DFT results

| Crystal | Space group | System | Method | Mean radial shift ⟨Δr⟩ of the defect's first neighbours (negative if inward) [Å] | Largest host-atom relaxation distance [Å] |
|---|---|---|---|---|---|
| trigonal CHf3N5Zr3 | #156 | neutral N vacancy (VN) (site 5 of 5), 36-atom cell | r2SCAN meta-GGA | 0.056 | 0.078 |